r²SCAN gives CsMgAuSe2 [P2/c] a ⟨d⟩ from the Cs site to its 12 NNs of 3.929 angstrom.